Simulation summary

rutile-type TiO2–SiO2 superlattice with (001) interfaces, 3 and 1 cation planes in turn, stress-free, space group Amm2; HSE06 on r2SCAN+rVV10 geometries (remark: not checked against measurements); calculated Eg: 3.26 eV
zinc blende AlN with Ge on 12.5% of the cation sites and compensating vacancies on 4.17% of the cation sites, stress-free, one quasi-random Al40Ge6N48 cell; r2SCAN+rVV10 (remark: the same calculation in HSE06 missed its lab check); calculated Eg (counting any defect levels): 2.37 eV